Computed values

According to r2SCAN, titanium disilicide (Cmcm) (C49 structure, axes a < c < b, uniaxial tension along [010], other stresses relaxed) has an interatomic distance of the most elongated Ti-Si neighbor pair at 25% strain in tension of 3.349 Å, an interatomic distance of the most elongated Ti-Si neighbor pair at 26.2% strain in tension of 3.399 Å and an interatomic distance of the most elongated Ti-Si neighbor pair at 27.5% strain in tension of 3.452 Å.